Computed values

tetragonal (P42/nmc) ZrO2 with Si on 6.25% of the cation sites, clamped to the polar phase's (111) plane at -3% biaxial strain, in its own lowest orientation, one quasi-random Zr30Si2O64 cell | r2SCAN+rVV10 (remark: the tetragonal cell is distorted, and is tetragonal only on average) | mean Bader charge of Si 3.31 e | mean Bader charge of Zr 2.69 e | mean Bader charge of O -1.36 e
antipolar Pbca phase of HfO2 with 6.25% Si substitution on the cation sublattice, clamped to the polar phase's (111) plane at -3% biaxial strain, in its own lowest orientation, one quasi-random Hf30Si2O64 cell | r2SCAN+rVV10 | mean Bader charge of Si 3.28 e | mean Bader charge of Hf 2.72 e | mean Bader charge of O -1.38 e